Computed values

According to DFT-r2SCAN, Cr2P2VO8 (space group P21/c) has a computed lowest unoccupied minus highest occupied band energy on the Brillouin-zone sampling grid (can exceed the band gap, 0 if smaller than 0.1 eV) of 1.13 eV.